formula	system	functional	remark	result
α-cristobalite SiO2(101) with 4.9 single silanols per nm²	band of the scissor of CH2 bonded to two C (mixed with the bend of CH bonded to two C and Ru; 2 modes per cell) at the reacting site after the step Ru(chd)(CO)3 → Ru(chd)(CO)2* + CO (chd = 1,3-cyclohexadiene), 1.6 nm² cell	r2SCAN+rVV10	such values missed their lab check in r2SCAN+rVV10; the product may have lower forms	intensity-weighted band center in the harmonic approximation 1480 cm-1; harmonic vibrational frequency upon H-to-D isotopic substitution 1084 cm-1
m-HfO2	defect pair of a S-on-O substitution and a Ba-on-Hf substitution, charge -1, spin 1/2, on the O site with 3 Hf at a mean 2.08 Å, about C1 symmetry, nucleus: S with 2 O at 2.31 to 2.54 Å, 3 Hf at 2.45 to 2.71 Å and 1 Ba at 2.97 Å, part of the defect and with the most spin	DD-PBE0 on HSE06 geometries	this charge is never the stable one	³³S NQCC -29.9 MHz; atomic spin population (Voronoi partitioning) 0.563 electrons